According to DFT-PBEsol, a neutral mercury-on-tellurium antisite defect (3-fold site) in Cd₂HgTe₃ in C2 (24-atom supercell, elemental reference states) has an E_f of 1.3 eV.

At the BEEF-vdW level, a neutral iron-on-aluminum antisite defect in Fe₅Al₃ in Im-3m (32 atoms per supercell) shows a density of states within about 0.4 eV of the Fermi energy of 1.137 states/eV per atom, a near-EF spin polarization of -45.99 %, a net μ_spin per cell of 39.98 Bohr magnetons and a largest on-site spin moment of 2.564 Bohr magnetons.

According to r2SCAN+D3(BJ), Y₂Ag₂SeSTe₂ in Cm has a cell volume per atom of 26 Å³/atom.

At the r2SCAN+D3(BJ)-ATM level, HfNb₂WSi₂ in Fmm2 shows a cell volume per atom of 16 Å³/atom.

At the DFT-r2SCAN level, the (001) surface of BaAuGa in P213 (13.8 Å film) shows a density of states within about 0.2 eV of the Fermi energy of 0.447 states/eV per atom.

According to DFT (LDA), the Mo₂Zn (10-10) surface in P-3m1 (7.7-Å-thick slab) has a calculated Eg of 0.0 eV.

According to DFT (LDA), the Cd₃Zn₂S₂Te₃ (11-20) surface in R3m (4.3-Å-thick slab) has a conduction band minimum below the vacuum level of 3.6 eV.

At the rVV10 level, nickel replacing iron (next to 4 Al and 8 Fe) in Fe₆GaAl in P4/mmm (4.17% Ni doping) shows a density of states within about 0.4 eV of the Fermi energy of 0.747 states/eV per atom, a near-EF spin polarization of -21.83 %, a net μ_spin per cell of 52.59 Bohr magnetons and a largest on-site spin moment of 2.359 Bohr magnetons.